- WTiSiN in Pmm2, No. 25: DFT-r2SCAN cell volume per atom 12.7 A^3/atom
- rock-salt TiN, (001) in-plane biaxial strain of +1.5%, no out-of-plane cell relaxation: DFT-r2SCAN bulk resistivity × MFP, basal plane 6.201 10⁻¹⁶ Ω m², ρ0 × λ (∥ c) 6.057 10⁻¹⁶ Ω m², energy relative to the unstrained structure 9.690 meV per atom, average in-plane normal stress (+ tensile, − compressive) 10.35 GPa